Hf2TaS2Se4, 2D slab / DFT-PBEsol / a-axis length: 3.563 Å / b-axis lattice constant: 18.53 Å / average nearest-neighbour interatomic distance: 2.557 Å / height difference Δz between the highest and lowest atoms: 3.262 Å / d_min(Ta–first shell): 2.461 Å / longest Ta bond length in the first coordination shell: 2.604 Å
Ba6Cr5O15 (No. 155) / PBE+U / a-axis length: 10.23 Å / lattice constant c: 13.01 Å
Na3Li2FeO4 (No. 31) / PBE+U / a-axis length: 7.635 Å / b-axis lattice constant: 5.469 Å / lattice constant c: 5.855 Å
chalcopyrite ZnGeAs2 (I-42d), -2% uniaxial strain along [001] / DFT-PBE / a-axis length: 5.793 Å / lattice constant c: 11.14 Å / ρ: 5.115 g/cm3 / average nearest-neighbour interatomic distance: 2.475 Å / d_min(As–first shell): 2.474 Å / longest As bond length in the first coordination shell: 2.479 Å; vs observed: unstrained ZnGeAs2 (chalcopyrite, I-42d): a = 5.67, c = 11.14 Å, density = 5.32 g/cm³
SrCaZrTiO6 (No. 85) / DFT-PBE / a-axis length: 5.620 Å / lattice constant c: 8.121 Å / ρ: 4.697 g/cm3 / average nearest-neighbour interatomic distance: 2.095 Å / d_min(Sr–first shell): 2.591 Å / longest Sr bond length in the first coordination shell: 2.811 Å
CuBiS2 (P3m1), at 4 GPa / DFT-PBEsol / a-axis length: 3.705 Å / lattice constant c: 7.134 Å / ρ: 6.593 g/cm3 / average nearest-neighbour interatomic distance: 2.334 Å / d_min(Bi–first shell): 2.733 Å / longest Bi bond length in the first coordination shell: 2.744 Å; vs observed: CuBiS2 (emplectite, Pnma) at ambient pressure: density = 6.38 g/cm³
SnZnS2, sheet / DFT (r2SCAN) / a-axis length: 3.828 Å / average nearest-neighbour interatomic distance: 2.423 Å / height difference Δz between the highest and lowest atoms: 4.787 Å
Na6BiSbO8 (No. 3), ε_biax = -4.5% in the (100) plane / DFT-PBEsol / a-axis length: 5.655 Å / b-axis lattice constant: 6.358 Å / lattice constant c: 5.575 Å / ρ: 5.211 g/cm3 / average nearest-neighbour interatomic distance: 2.115 Å / d_min(O–first shell): 1.949 Å